Computed values

Calculations on the reaction O-[C4H12NSi]* + WF6 → O-WF5* + [C4H12NSi]F at a full inhibitor layer of bis(dimethylamino)dimethylsilane (bound by SiMe2(NMe2)2 + H* → SiC4H12N* + C2H7N; 2.1 per nm²) on a-SiO2 (4.1 OH/nm²) (1.45 nm² cell) with HSE06-D3(BJ)//r²SCAN+rVV10 (remark: not checked against measurements; one patch of a glass that a learned potential made; the slab has a lower form) yield a transition-state energy (relative to the separated reactants) of 1.38 eV, an activation barrier (from the adsorbed state) of 1.84 eV, a reaction energy (from the separated reactants to the adsorbed products) of -0.16 eV and a reaction energy (from the separated reactants to the separated products) of -0.36 eV.